First-principles data

Within RPBE//rev-vdW-DF2, the bond-breaking step N2O* → NO* + N* on oxygen-precovered ruthenium (0001), 9.8 O nm⁻² (1.02 nm² surface supercell) (remark: the barrier may be too high, as the path starts above the reactants' lowest state) is found to have an Ea from the adsorbed reactant of 1.14 eV, a reverse reaction barrier with respect to separately adsorbed products of 1.79 eV, a transition-state energy referenced to the vapour-phase reactant of 1.07 eV and a transition-state destabilization relative to the clean surface, both energies referenced to the gas (positive = less stable) of 1.22 eV.
SiGe (F-43m) with Pb on 1.56% of the Ge sites (3.7×10²⁰ cm⁻³) (ordered alloy, periodic array of neutral dopants, at the undoped r2SCAN lattice, no spin-orbit coupling) was studied in LAK on r2SCAN geometries (remark: the same calculation in HSE06 missed its lab check), where its calculated dopant-induced band-gap change ΔEg between host-derived band edges equals -0.031 eV.
SiF4 adsorbed on the clean β-Ga2O3(010) surface (coverage 0.73 per nm², reacted: split into SiF3 (on Ga and O) and F (on Ga), 1 Si-F bond opened) was studied in RPBE-D3//r2SCAN+rVV10 (remark: not checked against measurements; the surface is metastable, as it has a lower form; other products may be lower), where its E_ads for reactive adsorption from the gas phase (negative if exothermic) equals -1.95 eV.
Within DFT-r2SCAN, the Cu–Ba complex (Cu_i–Ba_Hf) in monoclinic HfO2 [P21/c, monoclinic] (ground-state configuration in each charge state) (remark: not checked against measurements) is found to have a relaxation volume in charge state -1 with the Fermi level at the valence band maximum of 23.0 Å^3, a charge-state -1 relaxation volume, Fermi level pinned to the conduction band edge of 22.1 Å^3, a biaxial strain coefficient of the formation energy ((001) plane, tensile strain positive) in charge state -1, Fermi energy at the valence-band maximum of -526 meV/% and a formation energy strain slope, uniaxial tension ∥ [100], q = -1, EF − E_VBM = 0 of -188 meV/%.
An ordered monolayer of the phosphonic acid C6H7O3P (R-PO(OH)2 → RPO3H* + H*, R = phenyl, H* on a surface anion) on pristine (001) facet of monoclinic-phase ZrO2 (grafting density 2.48 molecules/nm², 2 per simulation cell) was studied in BEEF-vdW on rev-vdW-DF2 geometries (remark: not checked against measurements; the surface may rebuild to a lower form; protons moved, so the layer isn't quite the equation's product; includes a rearrangement of the surface), where its monolayer formation energy per molecule from the uncoated substrate and the vapor (negative values favorable) equals -2.87 eV.
Within rev-vdW-DF2//r2SCAN+rVV10, the etch step (*O)SiF3 + HF(g) + NH3(g) → *OH + NH3(g) + SiF4(g) (HF breaking the last Si-O back bond, with NH3 as the proton's relay; once the site has reacted with 2 HF) on α-cristobalite SiO2(101) with a surface NH2 density of 4.9 nm⁻² (1.63 nm² supercell) (remark: not checked against measurements; the surface is metastable, as it has a lower form) is found to have a total binding energy of the two coadsorbed reactants relative to the free molecules and surface (negative if bound) of -1.26 eV, an energy of the separated products relative to the separated reactants of 0.26 eV, a reaction energy from separated reactants to separated products at the most favorable site found of -0.08 eV and a reaction energy ΔEr (free reactants to adsorbed products, desorption excluded) of -0.86 eV.
Si on Ga's site with added H near the interface of Si3N4 on the polar faces of GaN (5.9 Å into the GaN from interface 1, the Ga face, (0001), of GaN against Si3N4) was studied in HISS (remark: one site in one model; a metastable level in HSE06; the passivant doesn't stay bonded at the defect; the same calculation in HSE06 missed its lab check), where its (+2/+1) charge transition level above the VBM of GaN equals 3.26 eV and its (+1/0) charge transition level above the VBM of GaN equals 2.51 eV.
Within DFT-r2SCAN, AlAs (F-43m) with Ge on 3.12% of the Al sites (6.8×10²⁰ cm⁻³) (periodic array of neutral dopants, at the undoped r2SCAN lattice, no spin-orbit coupling) (remark: not checked against measurements) is found to have a relative conduction band velocity at EF assuming one electron per dopant (doped over undoped, with the dopant-array band-folding correction) of 0.97, a conduction-band unfolding weight at the nominal Fermi energy for one electron per impurity of 83 %, a projection of the conduction band onto Ge atoms at the Fermi energy for one electron per dopant atom of 8.8 % and a pre-doping CB weight on the replaced atom at EF for 1 e⁻ per dopant of 1.8 %.
Hf on Si's site next to Hf on Si's site in β-Si3N4 [P63/m] (charge 0, atom: N with 1 Si at 1.67 Å and 2 Hf at 1.98 Å, 2.0 Å from the defect) was studied in r2SCAN ΔSCF (remark: such values missed their lab check), where its N 1s XPS chemical shift vs. the equivalent site in the defect-free crystal equals -1.24 eV, its N 1s binding energy minus its site-averaged value in the defect-free lattice equals -1.14 eV, its N 1s BE shift due to initial-state effects, relative to the same lattice site in the pristine bulk equals -0.78 eV and its screening contribution to the N 1s binding-energy shift with respect to the corresponding site in the pristine crystal equals -0.46 eV.
Within PBEsol ΔSCF on r2SCAN+rVV10 geometries, an S atom (in SH; bonded to H, and to 2 La of the surface; accepting an H bond from O) of the adsorbed product of the step OH* + H2S → SH* + H2O on hydroxylated hexagonal La2O3(0001), with 10.0 OH per nm² (coverage 0.83 per nm²) (remark: its lab check passed, but had no case like this; one of several forms of this termination; the surface is metastable, as it has a lower form; the product may have lower forms; a little less sure, as it converged slowly) is found to have a S 2p3/2 core-level binding energy (CLBE, from the surface's pre-adsorption vacuum level, aligned to one measured peak) of 165.40 eV.
Within DD-PBE0 on HSE06 geometries, the B–Al complex (B_Ga–Al_Ga) in wurtzite GaN (charge +1, spin 1/2, about Cs symmetry, nucleus: Ga with 4 N at 1.93 to 2.05 Å, 5.23 Å from the atom with the most spin, mean of 2 alike) is found to have an e²qQ/h for ⁶⁹Ga of 24.7 MHz and a site spin magnetisation (Voronoi-cell integration) of 0.001 electrons.
the second transition state in the aqueous oxidation of the Ge-Ge bond of Ge(OH)2-Ge on an edge of a ten-atom cage cut from germanium and capped with H, as on a (100) face (a cluster model of germanium) by peracetic acid (3 further explicit waters, etchant at 1 mol/L, multistep oxidation; at this point: H transfer) was studied in ωB97M-V/SMD//B3LYP-D4, where its Ge–Ge(leaving group) Wiberg bond index equals 0.93, its IAO net charge q(Ge) of the central atom equals 0.91 e and its IAO partial charge of the leaving germanium atom equals 0.04 e.
The C–C complex (C_Al–C_Al) in sapphire (Al2O3) (charge -2, Ci symmetry, atom: one of the defect's two C, with 1 C and 2 O as neighbours) was studied in DFT-r2SCAN, where its largest principal self-force constant with all other atoms frozen equals 99.7 eV/Å², its on-site force constant along the intermediate principal axis (all other atoms fixed) equals 56.8 eV/Å² and its self-force constant along the softest principal axis with the rest of the lattice frozen equals 12.0 eV/Å².
Ca on Al's site next to Zr on Al's site in wurtzite AlN [P63mc] (charge -1, spin 1/2, about Cs symmetry) was studied in PBEsol on HSE06 geometries, where its spin population summed over all Al atoms equals 0.23 electrons, its spin population summed over all Ca atoms equals 0.04 electrons, its spin population summed over all N atoms equals 0.29 electrons and its spin population summed over all Zr atoms equals 0.44 electrons.
Within rev-vdW-DF2 on r2SCAN+rVV10 geometries, one Ar atom in a-Hf2Si2O5N2 (energetically preferred site in one glass model, centered 3.1 Å from the nearest atom of the unperturbed network, closest approach Ar–O at 3.12 Å) (remark: not checked against measurements; a learned potential made the glass) is found to have a gas insertion energy E_ins (w.r.t. the free gas, negative for binding) of -0.27 eV.
Within r2SCAN on r2SCAN+rVV10 geometries, a Cl atom (bonded to O of the surface) of reacted Cl2 (split into Cl (on O) and Cl (on In)) on In2O3(111) (bixbyite, clean surface) (θ = 0.56 nm⁻²) (remark: other products may be lower) is found to have a ground-state q_Bader(Cl) of 0.18 e.